First-principles data

## product complex of the gas-phase protolysis RhCp(CO)2 + N2H4 → Rh(NH2NH)(CO)2 + CpH, singlet state
ωB97X-D3(BJ) results
Rh–C separation for the bond that undergoes scission in the reaction: 3.62 Å
Mayer bond order (MBO) of the Rh–C bond cleaved during the reaction: 0.00
H–N separation for the bond that undergoes scission in the reaction: 3.43 Å
Mayer bond order (MBO) of the H–N bond cleaved during the reaction: 0.00
Rh–N distance (bond formed in the reaction): 2.01 Å
Rh-N MBO (bond formed on reaction): 1.22

## metathesis reaction Rh(CH2CHCH2)3 + AlH(CH3)2 → RhH(CH2CHCH2)2 + Al(CH2CHCH2)(CH3)2 in the gas phase
ωB97X-D3(BJ) results
internuclear separation of the reacting Rh–C bond in the first reactant: 2.13 Å
BO_Mayer(Rh–C) of the reacting bond in reactant 1: 1.77
atomic charge of Rh in the first reactant from Hirshfeld population analysis: 0.39 e
second reactant's reacting Al–H bond length: 1.59 Å
Mayer bond order of the second reactant's reacting aluminum–hydrogen bond: 0.94
Hirshfeld charge on Al in the second reactant: 0.55 e

## the gas-phase protolysis Rh(CH2CHCH2)(CO)2 + HCOOH → Rh(HCOO)(CO)2 + CH3CHCH2
ωB97X-D3(BJ) results
internuclear separation of the reacting Rh–C bond in the first reactant: 2.17 Å
BO_Mayer(Rh–C) of the reacting bond in reactant 1: 1.51
atomic charge of Rh in the first reactant from Hirshfeld population analysis: 0.16 e
second reactant's reacting H–O bond length: 0.97 Å
Mayer bond order of the second reactant's reacting hydrogen–oxygen bond: 0.95

## reactant complex of the gas-phase ligand exchange RhCp(CO)2 + AlCl3 → RhCl(CO)2 + AlCpCl2, singlet state
ωB97X-D3(BJ) results
Rh–C separation for the bond that undergoes scission in the reaction: 2.20 Å
Mayer bond order (MBO) of the Rh–C bond cleaved during the reaction: 1.98
Al–Cl separation for the bond that undergoes scission in the reaction: 2.13 Å
Mayer bond order (MBO) of the Al–Cl bond cleaved during the reaction: 1.10
Rh–Cl distance (bond formed in the reaction): 3.69 Å
Rh-Cl MBO (bond formed on reaction): 0.03

## the transition state of the gas-phase ligand exchange Rh(CH2CHCH2)3 + AlI3 → Rh(CH2CHCH2)2I + Al(CH2CHCH2)I2, singlet path, step 1 of 2
ωB97X-D3(BJ) results
Rh–C separation for the bond that undergoes scission in the reaction: 2.27 Å
Mayer bond order (MBO) of the Rh–C bond cleaved during the reaction: 1.01
Al–I separation for the bond that undergoes scission in the reaction: 2.52 Å
Mayer bond order (MBO) of the Al–I bond cleaved during the reaction: 1.00
Rh–I distance (bond formed in the reaction): 3.93 Å
Rh-I MBO (bond formed on reaction): 0.05

## transition state of the gas-phase ligand exchange Rh(C2H4)2Cp + Al(CH3)3 → Rh(C2H4)2(CH3) + Al(CH3)2Cp, step 2 of 2 along the singlet reaction coordinate
ωB97X-D3(BJ) results
Rh–C separation for the bond that undergoes scission in the reaction: 2.29 Å
Mayer bond order (MBO) of the Rh–C bond cleaved during the reaction: 0.87
Al–C separation for the bond that undergoes scission in the reaction: 2.51 Å
Mayer bond order (MBO) of the Al–C bond cleaved during the reaction: 0.17
Rh–C distance (bond formed in the reaction): 2.07 Å
Rh-C MBO (bond formed on reaction): 0.94

## metathesis reaction RhCl3 + Al(C2H5)3 → Rh(C2H5)Cl2 + Al(C2H5)2Cl in the gas phase
ωB97X-D3(BJ) results
remark: a ground state's spin is unsure
distance between the newly bonded Rh and C atoms in the first product: 1.96 Å
Rh–C Mayer bond order in the first product (new bond): 1.03
partial atomic charge (Hirshfeld) on Rh in product 1: 0.39 e

## gaseous Rh(CO)(NO), name: carbonyl(nitrosyl)rhodium
ωB97X-D3(BJ) results
d(Rh–C): 1.880 Å
d(Rh–N): 1.735 Å
C-Rh-N bond angle: 112 °

## the product complex of the gas-phase protolysis Rh(CH2CHCH2)3 + H2O2 → Rh(CH2CHCH2)2(OOH) + CH3CHCH2, singlet
ωB97X-D3(BJ) results
Rh–C separation for the bond that undergoes scission in the reaction: 2.44 Å
Mayer bond order (MBO) of the Rh–C bond cleaved during the reaction: 0.64
H–O separation for the bond that undergoes scission in the reaction: 2.25 Å
Mayer bond order (MBO) of the H–O bond cleaved during the reaction: 0.00
Rh–O distance (bond formed in the reaction): 2.08 Å
Rh-O MBO (bond formed on reaction): 0.59

## the product complex of the gas-phase protolysis Rh(CH2CHCH2)3 + HCl → Rh(CH2CHCH2)2Cl + CH3CHCH2, singlet
ωB97X-D3(BJ) results
Rh–C separation for the bond that undergoes scission in the reaction: 2.26 Å
Mayer bond order (MBO) of the Rh–C bond cleaved during the reaction: 0.89
H–Cl separation for the bond that undergoes scission in the reaction: 3.95 Å
Mayer bond order (MBO) of the H–Cl bond cleaved during the reaction: 0.00
Rh–Cl distance (bond formed in the reaction): 2.40 Å
Rh-Cl MBO (bond formed on reaction): 0.75

## metathesis reaction Rh(CH2CHCH2)(CO)2 + Zn(C2H5)2 → Rh(C2H5)(CO)2 + Zn(CH2CHCH2)(C2H5) in the gas phase
ωB97X-D3(BJ) results
internuclear separation of the reacting Rh–C bond in the first reactant: 2.17 Å
BO_Mayer(Rh–C) of the reacting bond in reactant 1: 1.51
atomic charge of Rh in the first reactant from Hirshfeld population analysis: 0.16 e
second reactant's reacting Zn–C bond length: 1.96 Å
Mayer bond order of the second reactant's reacting zinc–carbon bond: 0.97
Hirshfeld charge on Zn in the second reactant: 0.48 e

## gas-phase ligand exchange Rh(cod)Cp + Al(CH3)3 → Rh(CH3)(cod) + Al(CH3)2Cp, cod: 1,5-cyclooctadiene
ωB97X-D3(BJ) results
internuclear separation of the reacting Rh–C bond in the first reactant: 2.22 Å
BO_Mayer(Rh–C) of the reacting bond in reactant 1: 1.81
atomic charge of Rh in the first reactant from Hirshfeld population analysis: 0.35 e
second reactant's reacting Al–C bond length: 1.96 Å
Mayer bond order of the second reactant's reacting aluminum–carbon bond: 1.05
Hirshfeld charge on Al in the second reactant: 0.59 e

## product-complex minimum on the gas-phase potential energy surface for the protolysis Rh(CH2CHCH2)3 + CH3OH → Rh(CH2CHCH2)2(CH3O) + CH3CHCH2, singlet state
ωB97X-D3(BJ) results
Rh–C separation for the bond that undergoes scission in the reaction: 2.46 Å
Mayer bond order (MBO) of the Rh–C bond cleaved during the reaction: 0.61
H–O separation for the bond that undergoes scission in the reaction: 2.48 Å
Mayer bond order (MBO) of the H–O bond cleaved during the reaction: 0.00
Rh–O distance (bond formed in the reaction): 2.08 Å
Rh-O MBO (bond formed on reaction): 0.59

## gaseous RhMeF⁻, triplet, anion of: fluoro(methyl)rhodium
ωB97X-D3(BJ) results
d(Rh–C): 2.102 Å
d(Rh–F): 2.009 Å
C-Rh-F bond angle: 180 °

## RhH(CH2CHCH2)2···AlH2(CH2CHCH2) product complex formed by gas-phase ligand exchange between Rh(CH2CHCH2)3 and AlH3, singlet state
ωB97X-D3(BJ) results
Rh–C separation for the bond that undergoes scission in the reaction: 3.88 Å
Mayer bond order (MBO) of the Rh–C bond cleaved during the reaction: 0.00
Al–H separation for the bond that undergoes scission in the reaction: 1.80 Å
Mayer bond order (MBO) of the Al–H bond cleaved during the reaction: 0.47
Rh–H distance (bond formed in the reaction): 1.68 Å
Rh-H MBO (bond formed on reaction): 0.45

## the product complex of the gas-phase silylation Rh(CH2CHCH2)3 + Si2H6 → Rh(CH2CHCH2)2(SiH3) + SiH3CH2CHCH2, singlet
ωB97X-D3(BJ) results
Rh–C separation for the bond that undergoes scission in the reaction: 2.22 Å
Mayer bond order (MBO) of the Rh–C bond cleaved during the reaction: 1.03
interatomic distance for the Si–Si bond that undergoes cleavage: 3.96 Å
Mayer bond order of the breaking Si–Si bond: 0.00
Rh–Si distance (bond formed in the reaction): 2.33 Å
Rh-Si MBO (bond formed on reaction): 0.83

## the product complex of the gas-phase protolysis Rh(CH2CHCH2)3 + HN(CH3)2 → Rh(CH2CHCH2)2(N(CH3)2) + CH3CHCH2, singlet
ωB97X-D3(BJ) results
Rh–C separation for the bond that undergoes scission in the reaction: 2.27 Å
Mayer bond order (MBO) of the Rh–C bond cleaved during the reaction: 0.92
H–N separation for the bond that undergoes scission in the reaction: 3.12 Å
Mayer bond order (MBO) of the H–N bond cleaved during the reaction: 0.00
Rh–N distance (bond formed in the reaction): 2.09 Å
Rh-N MBO (bond formed on reaction): 0.58

## product complex of the gas-phase protolysis Rh(C2H4)2Cp + N2H4 → Rh(NH2NH)(C2H4)2 + CpH, singlet state
ωB97X-D3(BJ) results
Rh–C separation for the bond that undergoes scission in the reaction: 2.18 Å
Mayer bond order (MBO) of the Rh–C bond cleaved during the reaction: 1.18
H–N separation for the bond that undergoes scission in the reaction: 2.83 Å
Mayer bond order (MBO) of the H–N bond cleaved during the reaction: 0.00
Rh–N distance (bond formed in the reaction): 2.01 Å
Rh-N MBO (bond formed on reaction): 1.22

## gas-phase protolysis Rh(CH2CHCHCH2)Cp + HCOOH → Rh(CH2CHCHCH2)(HCOO) + CpH
ωB97X-D3(BJ) results
internuclear separation of the reacting Rh–C bond in the first reactant: 2.20 Å
BO_Mayer(Rh–C) of the reacting bond in reactant 1: 1.89
atomic charge of Rh in the first reactant from Hirshfeld population analysis: 0.34 e
second reactant's reacting H–O bond length: 0.97 Å
Mayer bond order of the second reactant's reacting hydrogen–oxygen bond: 0.95

## TS of the protolysis Rh(CH2CHCH2)3(g) + (CH3)2NNH2(g) → Rh(CH3N(CH3)NH)(CH2CHCH2)2(g) + CH3CHCH2(g), on the singlet surface
ωB97X-D3(BJ) results
distance between the Rh and C atoms of the bond being broken: 2.30 Å
order of the breaking rhodium-carbon bond from Mayer analysis: 0.72
distance between the H and N atoms of the bond being broken: 1.40 Å
order of the breaking hydrogen-nitrogen bond from Mayer analysis: 0.32
Rh-N distance (forming bond): 2.10 Å
Mayer's bond order for the nascent rhodium-nitrogen bond: 0.54

## Rh(CH2CHCH2)2Cl···Al(CH2CHCH2)Cl2 product complex formed by gas-phase ligand exchange between Rh(CH2CHCH2)3 and AlCl3, singlet state
ωB97X-D3(BJ) results
Rh–C separation for the bond that undergoes scission in the reaction: 4.63 Å
Mayer bond order (MBO) of the Rh–C bond cleaved during the reaction: 0.00
Al–Cl separation for the bond that undergoes scission in the reaction: 2.22 Å
Mayer bond order (MBO) of the Al–Cl bond cleaved during the reaction: 0.74
Rh–Cl distance (bond formed in the reaction): 2.51 Å
Rh-Cl MBO (bond formed on reaction): 0.43

## intermediate in the gas-phase exchange of ligands between Rh(CH2CHCH2)3 and Al(CH3)2Cl to give Rh(CH2CHCH2)2Cl and Al(CH2CHCH2)(CH3)2, singlet state, after bond formation but before bond cleavage
ωB97X-D3(BJ) results
Rh–C separation for the bond that undergoes scission in the reaction: 2.32 Å
Mayer bond order (MBO) of the Rh–C bond cleaved during the reaction: 0.65
Al–Cl separation for the bond that undergoes scission in the reaction: 2.27 Å
Mayer bond order (MBO) of the Al–Cl bond cleaved during the reaction: 0.65
Rh–Cl distance (bond formed in the reaction): 2.48 Å
Rh-Cl MBO (bond formed on reaction): 0.46

## intermediate of the gas-phase ligand exchange RhCp(CO)2 + AlCl3 → RhCl(CO)2 + AlCpCl2, singlet state, after bond formation but before bond cleavage
ωB97X-D3(BJ) results
Rh–C separation for the bond that undergoes scission in the reaction: 2.39 Å
Mayer bond order (MBO) of the Rh–C bond cleaved during the reaction: 0.69
Al–Cl separation for the bond that undergoes scission in the reaction: 2.22 Å
Mayer bond order (MBO) of the Al–Cl bond cleaved during the reaction: 0.73
Rh–Cl distance (bond formed in the reaction): 2.41 Å
Rh-Cl MBO (bond formed on reaction): 0.49

## pre-reaction complex of the gas-phase ligand exchange Rh(CH2CHCH2)(CO)2 + AlH3 → RhH(CO)2 + AlH2(CH2CHCH2), singlet state
ωB97X-D3(BJ) results
Rh–C separation for the bond that undergoes scission in the reaction: 2.16 Å
Mayer bond order (MBO) of the Rh–C bond cleaved during the reaction: 1.67
Al–H separation for the bond that undergoes scission in the reaction: 1.60 Å
Mayer bond order (MBO) of the Al–H bond cleaved during the reaction: 0.93
Rh–H distance (bond formed in the reaction): 3.23 Å
Rh-H MBO (bond formed on reaction): 0.03

## gaseous RhMeF⁺, triplet, cation of: fluoro(methyl)rhodium
ωB97X-D3(BJ) results
d(Rh–C): 1.977 Å
d(Rh–F): 1.823 Å
C-Rh-F bond angle: 97 °

## gas-phase protolysis Rh(cod)Cp + HI → Rh(cod)I + CpH, cod: 1,5-cyclooctadiene
ωB97X-D3(BJ) results
internuclear separation of the reacting Rh–C bond in the first reactant: 2.22 Å
BO_Mayer(Rh–C) of the reacting bond in reactant 1: 1.81
atomic charge of Rh in the first reactant from Hirshfeld population analysis: 0.35 e
second reactant's reacting H–I bond length: 1.61 Å
Mayer bond order of the second reactant's reacting hydrogen–iodine bond: 0.99

## the gas-phase ligand exchange Rh(cod)Cp + AlCl3 → Rh(cod)Cl + AlCpCl2, cod: 1,5-cyclooctadiene
ωB97X-D3(BJ) results
internuclear separation of the reacting Rh–C bond in the first reactant: 2.22 Å
BO_Mayer(Rh–C) of the reacting bond in reactant 1: 1.81
atomic charge of Rh in the first reactant from Hirshfeld population analysis: 0.35 e
second reactant's reacting Al–Cl bond length: 2.07 Å
Mayer bond order of the second reactant's reacting aluminum–chlorine bond: 1.27
Hirshfeld charge on Al in the second reactant: 0.54 e

## metathesis reaction Rh(CH2CHCH2)(CO)2 + Al(CH3)3 → Rh(CH3)(CO)2 + Al(CH2CHCH2)(CH3)2 in the gas phase
ωB97X-D3(BJ) results
distance between the newly bonded Rh and C atoms in the first product: 2.04 Å
Rh–C Mayer bond order in the first product (new bond): 0.86
partial atomic charge (Hirshfeld) on Rh in product 1: 0.23 e
interatomic distance R(Al-C) of the newly created bond in the second product: 2.00 Å
MBO of the newly formed Al–C bond in product 2: 1.48
Hirshfeld charge on Al in the second product: 0.49 e

## the reactant complex of the gas-phase protolysis Rh(CH2CHCH2)3 + HCOOH → Rh(CH2CHCH2)2(HCOO) + CH3CHCH2, singlet
ωB97X-D3(BJ) results
Rh–C separation for the bond that undergoes scission in the reaction: 2.13 Å
Mayer bond order (MBO) of the Rh–C bond cleaved during the reaction: 1.79
H–O separation for the bond that undergoes scission in the reaction: 0.99 Å
Mayer bond order (MBO) of the H–O bond cleaved during the reaction: 0.87
Rh–O distance (bond formed in the reaction): 3.59 Å
Rh-O MBO (bond formed on reaction): 0.00

## protolytic elimination of CH3CHCH2 from Rh(CH2CHCH2)3 + N2H4 to form Rh(CH2CHCH2)2(NH2NH) in the gas phase
ωB97X-D3(BJ) results
internuclear separation of the reacting Rh–C bond in the first reactant: 2.13 Å
BO_Mayer(Rh–C) of the reacting bond in reactant 1: 1.77
atomic charge of Rh in the first reactant from Hirshfeld population analysis: 0.39 e
second reactant's reacting H–N bond length: 1.02 Å
Mayer bond order of the second reactant's reacting hydrogen–nitrogen bond: 0.99

## gas-phase protolysis Rh(C2H4)2Cp + CH3OH → Rh(C2H4)2(CH3O) + CpH
ωB97X-D3(BJ) results
internuclear separation of the reacting Rh–C bond in the first reactant: 2.20 Å
BO_Mayer(Rh–C) of the reacting bond in reactant 1: 1.83
atomic charge of Rh in the first reactant from Hirshfeld population analysis: 0.37 e
second reactant's reacting H–O bond length: 0.96 Å
Mayer bond order of the second reactant's reacting hydrogen–oxygen bond: 0.98

## protolytic elimination of CH3CHCH2 from Rh(CH2CHCH2)3 + CH3OH to form Rh(CH2CHCH2)2(CH3O) in the gas phase
ωB97X-D3(BJ) results
internuclear separation of the reacting Rh–C bond in the first reactant: 2.13 Å
BO_Mayer(Rh–C) of the reacting bond in reactant 1: 1.77
atomic charge of Rh in the first reactant from Hirshfeld population analysis: 0.39 e
second reactant's reacting H–O bond length: 0.96 Å
Mayer bond order of the second reactant's reacting hydrogen–oxygen bond: 0.98